DFT results

Nb5MoB12 (R-3m) by r²SCAN → formation energy per atom -0.67 eV per atom
Ge₄S₅ (I4/m) by r2SCAN+rVV10 → formation energy per atom -0.19 eV per atom